Simulation summary

Calculations on Ba4PdCuZn2 (P-6m2) with vdW-DF2 yield an average DOS within approximately ±0.2 eV of the Fermi level of 0.781 states/eV per atom.
Calculations on Cu₂AlGaSSe₃ (P1, triclinic) with PBEsol yield a bulk modulus K of 76 GPa.